Calculations on RbAlO2 (I-42d) with DFT (r2SCAN) yield a hole effective mass (harmonic mean over directions) of 1.835 m_e. With DFT (r2SCAN), we obtain for a (11-20)-oriented surface of ordered Hf0.5Zr0.5NbN2 (P3m1) (6.1 Å thin film) a DOS within ~0.2 eV of EF of 0.577 states/eV per atom.